Ga2NiS4 [P-3m1, trigonal] by r2SCAN+rVV10 => rms displacement at 298 K (Ni, c) 0.105 Å, rms displacement at 298 K (Ni, perpendicular to c) 0.088 Å, rms displacement at 298 K (Ga, c) 0.100 Å, rms displacement at 298 K (Ga, perpendicular to c) 0.094 Å, rms displacement at 298 K (S, c) 0.100 Å, rms displacement at 298 K (S, perpendicular to c) 0.090 Å
MnNiZnF6 [P-31c, trigonal] by r2SCAN+U => rms displacement at 298 K (Zn, c) 0.102 Å, rms displacement at 298 K (Zn, perpendicular to c) 0.081 Å, rms displacement at 298 K (Ni, c) 0.091 Å, rms displacement at 298 K (Ni, perpendicular to c) 0.077 Å, rms displacement at 298 K (Mn, c) 0.081 Å, rms displacement at 298 K (Mn, perpendicular to c) 0.086 Å
RhCeAs [Pnma, orthorhombic] by r2SCAN => rms displacement at 298 K (Ce, a) 0.086 Å, rms displacement at 298 K (Ce, b) 0.095 Å, rms displacement at 298 K (Ce, c) 0.093 Å, rms displacement at 298 K (Rh, a) 0.153 Å, rms displacement at 298 K (Rh, b) 0.092 Å, rms displacement at 298 K (Rh, c) 0.099 Å
LuKP2O7 [P21/c, monoclinic] by r2SCAN => rms displacement at 298 K (P, a) 0.094 Å, rms displacement at 298 K (P, b) 0.087 Å, rms displacement at 298 K (P, c) 0.092 Å, rms displacement at 298 K (O, a) 0.124 Å, rms displacement at 298 K (O, b) 0.124 Å, rms displacement at 298 K (O, c) 0.132 Å
Ag3As2O8 [P21/c, monoclinic] by r2SCAN => rms displacement at 298 K (Ag, a) 0.093 Å, rms displacement at 298 K (Ag, b) 0.118 Å, rms displacement at 298 K (Ag, c) 0.136 Å, rms displacement at 298 K (As, a) 0.085 Å, rms displacement at 298 K (As, b) 0.103 Å, rms displacement at 298 K (As, c) 0.097 Å
Gd3ONSe2 [C2/m] by r2SCAN => rms displacement at 298 K (Gd, a) 0.076 Å, rms displacement at 298 K (Gd, b) 0.071 Å, rms displacement at 298 K (Gd, c) 0.076 Å, rms displacement at 298 K (O, a) 0.079 Å, rms displacement at 298 K (O, b) 0.080 Å, rms displacement at 298 K (O, c) 0.084 Å
LaYO2(CN2) [P3m1] by r2SCAN => rms displacement at 298 K (O, c) 0.089 Å, rms displacement at 298 K (O, perpendicular to c) 0.087 Å, rms displacement at 298 K (N, c) 0.083 Å, rms displacement at 298 K (N, perpendicular to c) 0.120 Å
GaYTeO6 [P-31c, trigonal] by r2SCAN => rms displacement at 298 K (O, c) 0.079 Å, rms displacement at 298 K (O, perpendicular to c) 0.075 Å
NbSe2Cl2 [P-1] by r2SCAN+rVV10 => rms displacement at 298 K (Cl, a) 0.103 Å, rms displacement at 298 K (Cl, b) 0.104 Å, rms displacement at 298 K (Cl, c) 0.122 Å
CuMg2V2O8 [P21/c] by r2SCAN => rms displacement at 298 K (V, a) 0.062 Å, rms displacement at 298 K (V, b) 0.062 Å, rms displacement at 298 K (V, c) 0.069 Å, rms displacement at 298 K (O, a) 0.081 Å, rms displacement at 298 K (O, b) 0.080 Å, rms displacement at 298 K (O, c) 0.084 Å
GdCuO2 [R-3m] by r2SCAN => rms displacement at 298 K (Gd, c) 0.115 Å, rms displacement at 298 K (Gd, perpendicular to c) 0.064 Å, rms displacement at 298 K (Cu, c) 0.073 Å, rms displacement at 298 K (Cu, perpendicular to c) 0.128 Å, rms displacement at 298 K (O, c) 0.077 Å, rms displacement at 298 K (O, perpendicular to c) 0.089 Å
Sm3MnAlS7 [P63] by r2SCAN => rms displacement at 298 K (S, c) 0.090 Å, rms displacement at 298 K (S, perpendicular to c) 0.089 Å
ZrSnO4 [Cmmm] by r2SCAN => rms displacement at 298 K (Zr, a) 0.071 Å, rms displacement at 298 K (Zr, b) 0.061 Å, rms displacement at 298 K (Zr, c) 0.051 Å, rms displacement at 298 K (Sn, a) 0.055 Å, rms displacement at 298 K (Sn, b) 0.062 Å, rms displacement at 298 K (Sn, c) 0.049 Å
Ga2AlVO6 [C2/c] by r2SCAN+U => rms displacement at 298 K (V, a) 0.064 Å, rms displacement at 298 K (V, b) 0.056 Å, rms displacement at 298 K (V, c) 0.055 Å, rms displacement at 298 K (O, a) 0.072 Å, rms displacement at 298 K (O, b) 0.070 Å, rms displacement at 298 K (O, c) 0.066 Å
MgTeO4 [P2/c, monoclinic] by r2SCAN => rms displacement at 298 K (O, a) 0.075 Å, rms displacement at 298 K (O, b) 0.073 Å, rms displacement at 298 K (O, c) 0.070 Å
BiAgBaSe3 [P21/m, monoclinic] by r2SCAN+rVV10 => rms displacement at 298 K (Bi, a) 0.117 Å, rms displacement at 298 K (Bi, b) 0.109 Å, rms displacement at 298 K (Bi, c) 0.122 Å, rms displacement at 298 K (Se, a) 0.119 Å, rms displacement at 298 K (Se, b) 0.102 Å, rms displacement at 298 K (Se, c) 0.109 Å
Ca3AlAs3 [Pnma] by r2SCAN => rms displacement at 298 K (Ca, a) 0.104 Å, rms displacement at 298 K (Ca, b) 0.099 Å, rms displacement at 298 K (Ca, c) 0.105 Å, rms displacement at 298 K (Al, a) 0.093 Å, rms displacement at 298 K (Al, b) 0.088 Å, rms displacement at 298 K (Al, c) 0.092 Å
ZrHf2Ca3N6 [C2/m, monoclinic] by r2SCAN => rms displacement at 298 K (Zr, a) 0.058 Å, rms displacement at 298 K (Zr, b) 0.059 Å, rms displacement at 298 K (Zr, c) 0.058 Å, rms displacement at 298 K (N, a) 0.065 Å, rms displacement at 298 K (N, b) 0.065 Å, rms displacement at 298 K (N, c) 0.064 Å
Sb2Te3 [P-3m1, trigonal] by r2SCAN+rVV10 => rms displacement at 298 K (Sb, c) 0.142 Å, rms displacement at 298 K (Sb, perpendicular to c) 0.109 Å, rms displacement at 298 K (Te, c) 0.116 Å, rms displacement at 298 K (Te, perpendicular to c) 0.104 Å
SnBi3Ag3S8 [R-3m, rhombohedral] by r2SCAN => rms displacement at 298 K (S, c) 0.124 Å, rms displacement at 298 K (S, perpendicular to c) 0.129 Å
SnHgCu2TeS3 [Cm, monoclinic] by r2SCAN => rms displacement at 298 K (Cu, a) 0.139 Å, rms displacement at 298 K (Cu, b) 0.137 Å, rms displacement at 298 K (Cu, c) 0.140 Å, rms displacement at 298 K (Hg, a) 0.143 Å, rms displacement at 298 K (Hg, b) 0.169 Å, rms displacement at 298 K (Hg, c) 0.139 Å
SnGeTe3 [P-31m, trigonal] by r2SCAN+rVV10 => rms displacement at 298 K (Sn, c) 0.168 Å, rms displacement at 298 K (Sn, perpendicular to c) 0.123 Å, rms displacement at 298 K (Ge, c) 0.138 Å, rms displacement at 298 K (Ge, perpendicular to c) 0.114 Å, rms displacement at 298 K (Te, c) 0.141 Å, rms displacement at 298 K (Te, perpendicular to c) 0.129 Å
BiCa3O3Cl3 [Pnma, orthorhombic] by r2SCAN => rms displacement at 298 K (O, a) 0.105 Å, rms displacement at 298 K (O, b) 0.103 Å, rms displacement at 298 K (O, c) 0.118 Å, rms displacement at 298 K (Cl, a) 0.136 Å, rms displacement at 298 K (Cl, b) 0.157 Å, rms displacement at 298 K (Cl, c) 0.141 Å
MnCa2GeO6 [P21/c, monoclinic] by r2SCAN+U => rms displacement at 298 K (Ca, a) 0.074 Å, rms displacement at 298 K (Ca, b) 0.077 Å, rms displacement at 298 K (Ca, c) 0.075 Å, rms displacement at 298 K (Mn, a) 0.051 Å, rms displacement at 298 K (Mn, b) 0.051 Å, rms displacement at 298 K (Mn, c) 0.051 Å
La2OSe2 [Pnma, orthorhombic] by r2SCAN+rVV10 => rms displacement at 298 K (Se, a) 0.111 Å, rms displacement at 298 K (Se, b) 0.095 Å, rms displacement at 298 K (Se, c) 0.092 Å
ZnDyPO [R-3m, rhombohedral] by r2SCAN => rms displacement at 298 K (O, c) 0.073 Å, rms displacement at 298 K (O, perpendicular to c) 0.079 Å
SnNiSbO6 [C2/c, monoclinic] by r2SCAN+U => rms displacement at 298 K (Ni, a) 0.115 Å, rms displacement at 298 K (Ni, b) 0.063 Å, rms displacement at 298 K (Ni, c) 0.093 Å, rms displacement at 298 K (Sn, a) 0.059 Å, rms displacement at 298 K (Sn, b) 0.060 Å, rms displacement at 298 K (Sn, c) 0.080 Å
Fr2VCl6 [I4/mmm] by r2SCAN+U+rVV10 => rms displacement at 298 K (Fr, c) 0.155 Å, rms displacement at 298 K (Fr, perpendicular to c) 0.156 Å, rms displacement at 298 K (V, c) 0.138 Å, rms displacement at 298 K (V, perpendicular to c) 0.142 Å, rms displacement at 298 K (Cl, c) 0.156 Å, rms displacement at 298 K (Cl, perpendicular to c) 0.158 Å
rhabdophane-type YPO4 by r2SCAN => rms displacement at 298 K (Y, c) 0.071 Å, rms displacement at 298 K (Y, perpendicular to c) 0.073 Å, rms displacement at 298 K (P, c) 0.059 Å, rms displacement at 298 K (P, perpendicular to c) 0.079 Å, rms displacement at 298 K (O, c) 0.084 Å, rms displacement at 298 K (O, perpendicular to c) 0.102 Å
molybdomenite (PbSeO3) by r2SCAN+rVV10 => rms displacement at 298 K (Pb, a) 0.111 Å, rms displacement at 298 K (Pb, b) 0.141 Å, rms displacement at 298 K (Pb, c) 0.115 Å, rms displacement at 298 K (Se, a) 0.094 Å, rms displacement at 298 K (Se, b) 0.114 Å, rms displacement at 298 K (Se, c) 0.096 Å
Sn3GeO8 [Immm, orthorhombic] by r2SCAN => rms displacement at 298 K (Sn, a) 0.047 Å, rms displacement at 298 K (Sn, b) 0.058 Å, rms displacement at 298 K (Sn, c) 0.058 Å, rms displacement at 298 K (Ge, a) 0.049 Å, rms displacement at 298 K (Ge, b) 0.062 Å, rms displacement at 298 K (Ge, c) 0.057 Å
IrSnSrO6 [P-31c, trigonal] by r2SCAN => rms displacement at 298 K (O, c) 0.099 Å, rms displacement at 298 K (O, perpendicular to c) 0.091 Å